According to r²SCAN, tetragonal Ca<sub>2</sub>Cu<sub>4</sub>Sn<sub>3</sub>Ge (space group P-4m2) has a R at λ = 450 nm of 41 %, a R at λ = 550 nm of 44 %, a R at λ = 633 nm of 64 % and a R at λ = 650 nm of 67 %.